hybrid DFT (HSE06) predicts that ordered Mg0.2Cd0.8S (I-4, tetragonal) has a calculated least direct gap of 2.55 eV.

hybrid DFT (HSE06) gives K4P2O7 (P63/mmc) a calculated least direct gap of 5.37 eV, a density of 2.39 g/cm³ and an energy above competing phases of 22 meV/atom. Experimentally, K4P2O7 (phase not stated) has a density of 2.33 g/cm³.